{"compound": "Ta4Co3Ir3Al6", "space_group": "Fmm2", "method": "DFT-PBEsol", "mean interatomic distance between iridium and its 12 nearest neighbouring atoms [Å]": 2.729}
{"compound": "TiTaAl2C4", "space_group": "C2/m", "system": "(010) face, 7.7 Å film", "method": "DFT-r2SCAN", "surface energy per unit area [J/m²]": 2.88}
{"compound": "Pt3Ag4", "space_group": "R3", "method": "r2SCAN+SOC", "density of electronic states g(E) within roughly 0.4 eV on either side of the Fermi level [states/eV per atom]": 0.579}
{"compound": "HfZr3Sb2P2", "space_group": "Cm", "method": "DFT-r2SCAN", "volume per atom [Å^3/atom]": 21.1}
{"compound": "Sc2FeAg", "space_group": "P4/mmm", "system": "(110) face, 4.4 Å film", "method": "PBEsol+DMFT", "largest screened d-shell local moment in the paramagnetic phase [Bohr magnetons]": 0.448, "max. instantaneous d moment [Bohr magnetons]": 1.787, "quasiparticle mass enhancement": 1.211}
{"compound": "YIr2GaSi", "space_group": "P4/nmm", "system": "substitutional scandium on the yttrium site, 1 in 8", "method": "vdW-DF", "remark": "doubtful: it includes the strain energy of another functional's geometry", "substitution energy E_sub [eV]": 0.47}
{"compound": "Ge3C4", "space_group": "Cm", "system": "substitutional gallium on the germanium site (site 4 of 6), 1 in 18", "method": "r2SCAN+SOC", "density of electronic states g(E) within roughly 0.4 eV on either side of the Fermi level [states/eV per atom]": 0.164}
{"compound": "TaNbZn2", "space_group": "P4mm", "method": "r2SCAN+D3(BJ)+SOC", "volume per atom [Å^3/atom]": 16.3}
{"compound": "ordered Cd0.375Zn0.625S0.625Se0.375", "space_group": "Pm", "system": "substitutional iodine on the selenium site (next to 3 Cd and 1 Zn), 1 in 6", "method": "MACE-MPA-0 (machine-learned potential)", "substitution energy E_sub [eV]": 0.73}
{"compound": "K2VBr6", "system": "film with its surfaces parallel to the (111) planes, about 12 Å thick (on the ordered crystal's own axes), with Ag for the outermost K", "method": "DFT-HSE06", "magnetization M [μB per atom]": 0.11}
{"compound": "orthorhombic Ba2In2O5", "system": "substitutional zinc on the indium site (6-fold site), 1 in 8", "method": "optPBE-vdW", "remark": "doubtful: the moment doesn't fit the electron count, so bands are partly filled on this k-mesh", "total magnetization of the cell [Bohr magnetons]": 0.667, "maximum site-projected spin moment [Bohr magnetons]": 0.085}
{"compound": "Sc3AlO6", "space_group": "R-3", "system": "substitutional sulfur on the oxygen site (site 2 of 2), 1 in 24", "method": "r2SCAN+rVV10", "calculated max. energy gap near E_F [eV]": 4.072, "calculated energy gap between occupied and unoccupied states [eV]": 4.072}
{"compound": "MgLa2GeO6", "space_group": "R-3", "system": "Ta substituting for La, 1 in 6", "method": "DFT-HSE06", "substitution energy E_sub [eV]": 4.50}
{"compound": "Hf3Pt2Se10", "space_group": "C2/m", "system": "ultrathin sheet, 1 layer", "method": "rVV10", "cleaving energy [J/m²]": 0.38}
{"compound": "CaFe2Ni3", "space_group": "P6/mmm", "system": "neutral vacant iron site, 36-atom cell", "method": "DFT-PBEsol", "density of electronic states g(E) within roughly 0.4 eV on either side of the Fermi level [states/eV per atom]": 0.801, "spin polarization near E_F [%]": -54.23, "total magnetization of the cell [Bohr magnetons]": 39.01, "maximum site-projected spin moment [Bohr magnetons]": 2.718}
{"compound": "Fe2Co2PtNi", "space_group": "P-3m1", "system": "(11-20) surface, 8.1 Å film", "method": "DFT-r2SCAN", "density of electronic states g(E) within roughly 0.2 eV on either side of the Fermi level [states/eV per atom]": 0.557, "spin polarization near E_F [%]": -55.78, "maximum site-projected spin moment [Bohr magnetons]": 3.243}
{"compound": "TaMnIrRh", "space_group": "I-4m2", "system": "neutral vacant manganese site, 32-atom cell", "method": "DFT-HSE06", "density of electronic states g(E) within roughly 0.4 eV on either side of the Fermi level [states/eV per atom]": 0.451, "spin polarization near E_F [%]": -2.46, "maximum site-projected spin moment [Bohr magnetons]": 4.190}
{"compound": "ordered Ta0.4375Nb0.5625", "space_group": "Pm-3m", "system": "neutral vacant niobium site (next to 1 Nb and 7 Ta), 32-atom cell", "method": "r2SCAN+SOC", "density of electronic states g(E) within roughly 0.4 eV on either side of the Fermi level [states/eV per atom]": 1.252}
{"compound": "RuRhCoAl3", "space_group": "P3m1", "system": "(11-20) face, 6.2 Å film", "method": "DFT-r2SCAN", "surface energy per unit area [J/m²]": 2.45}
{"compound": "zircon-type ZrSiO4", "system": "substitutional rhodium on the silicon site, 25% Rh", "method": "rSCAN", "total magnetization of the cell [Bohr magnetons]": 1, "maximum site-projected spin moment [Bohr magnetons]": 0.617}
{"compound": "Ba3NiO4", "space_group": "R-3c", "system": "Mn substituting for Ni, 1 in 4", "method": "SCAN+rVV10", "total magnetization of the cell [Bohr magnetons]": 11, "maximum site-projected spin moment [Bohr magnetons]": 4.169}
{"compound": "Ge15Si", "space_group": "Cm", "system": "neutral Si-on-Ge antisite (site 14 of 15), 64-atom cell, Ge-rich", "method": "SOGGA11", "remark": "doubtful: it includes the strain energy of another functional's geometry", "ΔE_f [eV]": -0.15}
{"compound": "Ta3Nb2VC6", "space_group": "C2/m", "system": "(010) face, 14.0 Å film", "method": "BEEF-vdW", "remark": "doubtful: it includes the strain energy of another functional's geometry", "surface energy per unit area [J/m²]": 3.28}
{"compound": "In3Se2", "space_group": "R-3m", "system": "neutral Se-on-In antisite (next to 3 In and 3 Se), 35-atom cell", "method": "DFT-PBEsol", "density of electronic states g(E) within roughly 0.4 eV on either side of the Fermi level [states/eV per atom]": 0.352}